We ran Boltzmann equation in r2SCAN on Mg2CdSe3 (space group #9) and found that its κL anisotropy (max/min) at 300 K from the r²SCAN phonon BTE is 1.15, its κ_lat along the lowest-conductivity axis (T = 300 K, BTE, r²SCAN) is 5.53 W m-1 K-1, its ⟨Γ/ω⟩ (phonon BTE, r2SCAN, 300 K) is 0.94 % and its BTE-calculated mean phonon thermal conductivity κph at 300 K using the r²SCAN functional is 5.86 W m-1 K-1.

We ran Boltzmann equation in r2SCAN on Ag2BeSnTe4 (space group #121) (remark: without scattering by electrons) and found that its κL anisotropy (max/min) at 300 K from the r²SCAN phonon BTE is 1.37, its κ_lat along the lowest-conductivity axis (T = 300 K, BTE, r²SCAN) is 1.73 W m-1 K-1 and its isotropic average of the lattice thermal conductivity at 300 K at the r2SCAN level is 2.16 W m-1 K-1.

When NaGe2VO6 (space group C2/c) is calculated with Boltzmann equation in r2SCAN (remark: without scattering by spins), the κL anisotropy (max/min) at 300 K from the r²SCAN phonon BTE is 1.50, the κ_lat along the lowest-conductivity axis (T = 300 K, BTE, r²SCAN) is 4.02 W m-1 K-1 and the isotropic average of the lattice thermal conductivity at 300 K at the r2SCAN level is 4.81 W m-1 K-1.

We ran Boltzmann equation in r2SCAN on GdGaO3 (space group #62) (remark: without scattering by spins) and found that its κL anisotropy (max/min) at 300 K from the r²SCAN phonon BTE is 1.21, its κ_lat along the lowest-conductivity axis (T = 300 K, BTE, r²SCAN) is 6.00 W m-1 K-1 and its isotropic average of the lattice thermal conductivity at 300 K at the r2SCAN level is 6.83 W m-1 K-1.

We ran Boltzmann equation in r2SCAN on Li2VF4 (space group Imma) (remark: without scattering by spins) and found that its κL anisotropy (max/min) at 300 K from the r²SCAN phonon BTE is 1.53, its κ_lat along the lowest-conductivity axis (T = 300 K, BTE, r²SCAN) is 4.44 W m-1 K-1 and its isotropic average of the lattice thermal conductivity at 300 K at the r2SCAN level is 5.46 W m-1 K-1.

When CrPSe3 (space group C2/m) is calculated with Boltzmann equation in r2SCAN+rVV10 (remark: without scattering by spins), the κL anisotropy (max/min) at 300 K from the r²SCAN phonon BTE is 4.55, the lattice thermal conductivity along the least conductive direction at 300 K (dispersion-corrected r2SCAN) is 0.84 W m-1 K-1 and the BTE-calculated mean phonon thermal conductivity κph at 300 K using the r²SCAN functional is 2.82 W m-1 K-1.

When Mn5O8 (space group C2/m) is calculated with Boltzmann equation in r2SCAN (remark: without scattering by spins), the κL anisotropy (max/min) at 300 K from the r²SCAN phonon BTE is 1.76, the κ_lat along the lowest-conductivity axis (T = 300 K, BTE, r²SCAN) is 8.35 W m-1 K-1 and the isotropic average of the lattice thermal conductivity at 300 K at the r2SCAN level is 12.41 W m-1 K-1.

We ran Boltzmann equation in r2SCAN+rVV10 on Ag2HgSnTe4 (space group #121) (remark: without scattering by electrons) and found that its κL anisotropy (max/min) at 300 K from the r²SCAN phonon BTE is 1.01, its κ_lat along the lowest-conductivity axis (T = 300 K, BTE, r²SCAN) is 0.70 W m-1 K-1 and its BTE-calculated mean phonon thermal conductivity κph at 300 K using the r²SCAN functional is 0.71 W m-1 K-1.

When CuTh4Se3 (space group #139) is calculated with Boltzmann equation in r2SCAN+rVV10 (remark: without scattering by electrons; metallic, and in good metals electrons carry most of the heat; the lattice part leaves out scattering by electrons, so may be too high), the κL anisotropy (max/min) at 300 K from the r²SCAN phonon BTE is 1.83, the κ_lat along the lowest-conductivity axis (T = 300 K, BTE, r²SCAN) is 14.65 W m-1 K-1 and the BTE-calculated mean phonon thermal conductivity κph at 300 K using the r²SCAN functional is 22.79 W m-1 K-1.

When spinel MnSc2S4 is calculated with Boltzmann equation in r2SCAN (remark: without scattering by spins), the κL anisotropy (max/min) at 300 K from the r²SCAN phonon BTE is 1.00, the κ_lat along the lowest-conductivity axis (T = 300 K, BTE, r²SCAN) is 8.96 W m-1 K-1 and the BTE-calculated mean phonon thermal conductivity κph at 300 K using the r²SCAN functional is 8.96 W m-1 K-1.

When MgHg2Te3 (space group Cc) is calculated with Boltzmann equation in r2SCAN+rVV10, the κL anisotropy (max/min) at 300 K from the r²SCAN phonon BTE is 1.25, the κ_lat along the lowest-conductivity axis (T = 300 K, BTE, r²SCAN) is 0.40 W m-1 K-1, the ⟨Γ/ω⟩ (phonon BTE, r2SCAN, 300 K) is 7.57 % and the BTE-calculated mean phonon thermal conductivity κph at 300 K using the r²SCAN functional is 0.44 W m-1 K-1.

We ran Boltzmann equation in r2SCAN+rVV10 on Ga2BiAs (space group #122) (remark: without scattering by electrons) and found that its κL anisotropy (max/min) at 300 K from the r²SCAN phonon BTE is 1.11, its κ_lat along the lowest-conductivity axis (T = 300 K, BTE, r²SCAN) is 10.29 W m-1 K-1 and its mean phonon thermal conductivity κph at 300 K calculated using r2SCAN with van der Waals corrections is 11.05 W m-1 K-1.